DFT results

| Formula | Space group | Functional | Remark | Result |
|---|---|---|---|---|
| δ-NbN(100)/MgO(100) interface | - | r²SCAN+rVV10 with HSE06 band edges | this method failed a lab check: a barrier's change between two metals on one substrate | E_c − E_F at the interface 2.84 eV; E_F − E_v at the interface 3.86 eV |
| Si2H2Se3 | P61 | HSE06 | - | computed smallest direct band-gap energy E_g,dir 3.95 eV; computed electronic band gap E_g with SOC included 3.79 eV |
| cubic CuI(110) on Ca2SnO4(010) | - | r²SCAN+rVV10 with HSE06 band edges | - | valence band offset E_v(CuI) − E_v(Ca2SnO4) 2.42 eV; conduction band offset E_c(CuI) − E_c(Ca2SnO4) 0.497 eV |
| HfGe2(010)/c-BN(110) | - | r²SCAN+rVV10 | this method failed a lab check: work of separation | work of interfacial separation 2.09 J m⁻² |
| hexagonal MoS2(0001)/SbI3(01-12) | - | r²SCAN+rVV10 | - | work of interfacial separation 0.196 J m⁻²; smallest cross-interface atomic separation 3.43 Å; interface dipole potential 0.0408 eV |
| Au(110)/K2Te(110), coincidence cell 2 | - | r²SCAN+rVV10 | this method failed a lab check: work of separation | work of interfacial separation 1.04 J m⁻² |
| I41/amd Mo2N(001) on Pm-3m BaZrO3(100) | - | r²SCAN+rVV10 | - | smallest cross-interface atomic separation 2.14 Å; interface dipole potential 0.950 eV |
| TaHfC2 | R-3m | r2SCAN | - | V/N 12 A^3/atom |
| Hf3MgN | Pm-3m | r2SCAN | - | bulk modulus B 144 GPa |
| Cmcm MgTi2O5(023) on C2/m AlNbO4(001) | - | r²SCAN+rVV10 | - | work of interfacial separation 1.63 J m⁻²; smallest cross-interface atomic separation 1.96 Å; interface dipole potential -0.623 eV |
| HoRh(110)/CdF2(110), coincidence cell 2 | - | r²SCAN+rVV10 | this method failed a lab check: work of separation | work of interfacial separation 2.56 J m⁻² |
| Na2HfMn2As2O2 | I4/mmm | r2SCAN | - | net magnetic moment μ 0.0 μ_B/atom |
| IrO2(101)/Cd(10-10) | - | r²SCAN+rVV10 | - | work of interfacial separation 1.82 J m⁻²; smallest cross-interface atomic separation 2.29 Å; contact potential difference Φ(IrO2) − Φ(Cd) 1.42 eV |
| CsBr(110)/ZnTe(110) | - | r²SCAN+rVV10 | - | work of interfacial separation 0.224 J m⁻²; smallest cross-interface atomic separation 3.97 Å; interface dipole potential -0.180 eV |
| LiF(100) on AlInP2(001) [zincblende (100)] | - | r²SCAN+rVV10 with HSE06 band edges | - | valence band offset E_v(LiF) − E_v(AlInP2) -5.16 eV; conduction band offset E_c(LiF) − E_c(AlInP2) 4.50 eV |
| MgF2(101) (rutile type)/Zr(0001) interface | - | r²SCAN+rVV10 | this method failed a lab check: a work of adhesion's change between two substrates | work of separation (WoS) 1.24 J m⁻²; interfacial work of adhesion (bounded above by 2γ of the metal) 1.24 J m⁻²; contact angle θ 111 degrees |
| La2O3(0001) (A-type sesquioxide type)/Ni(001) interface | - | r²SCAN+rVV10 with HSE06 band edges | - | E_c − E_F at the interface 1.77 eV |
| BeAl2O4(101) on AlN(11-20) | - | r²SCAN+rVV10 with HSE06 band edges | - | valence band offset E_v(BeAl2O4) − E_v(AlN) -1.81 eV; conduction band offset E_c(BeAl2O4) − E_c(AlN) 0.952 eV |
| V/BAs(001) interface | - | r²SCAN with HSE06 band edges | this method failed a lab check: a barrier's change between two contacts on one III–V crystal; this method failed a lab check: a barrier's change between two nitrides or other such compounds on Si or Ge | E_c − E_F at the interface 0.846 eV; E_F − E_v at the interface 0.915 eV |
| TiSe2/InSe monolayer contact | - | r²SCAN+rVV10 with HSE06 band edges | this method failed a lab check: a barrier's change between two contacts, against spectra | E_c − E_F at the interface 1.32 eV; E_F − E_v at the interface 1.10 eV |
| HfH2(101)/AlN(11-20) interface | - | r²SCAN+rVV10 with HSE06 band edges | this method failed a lab check: a barrier's change between two metals on one substrate | E_c − E_F at the interface 2.55 eV; E_F − E_v at the interface 3.09 eV |
| Fm-3m NaBr(110) on F-43m BeSe(110) | - | r²SCAN+rVV10 | - | work of interfacial separation 0.265 J m⁻²; smallest cross-interface atomic separation 2.22 Å; interface dipole potential -0.696 eV |
| Fm-3m ZrB12(100) on Fm-3m SrO(100) | - | r²SCAN+rVV10 | - | smallest cross-interface atomic separation 1.51 Å; interface dipole potential 3.92 eV |
| Pnma CoB(210) on Pnma SrSnO3(101) | - | r²SCAN+rVV10 with HSE06 band edges | this method failed a lab check: a barrier's change between two metals on one substrate | E_c − E_F at the interface 1.41 eV; E_F − E_v at the interface 2.16 eV |